Computed values

DFT-r2SCAN run on BiAlTeO6 (space group P312) finished: rms displacement along one axis at 298 K (Bi) = 0.075 Å, rms displacement along one axis at 298 K (Al) = 0.067 Å, rms displacement along one axis at 298 K (Te) = 0.056 Å, rms displacement along one axis at 298 K (O) = 0.079 Å
DFT-r2SCAN run on Ba3GeO5 (space group P-43m) (remark: signs depend on the cell's orientation) finished: piezoelectric strain coefficient (d14) = 29.5 pC/N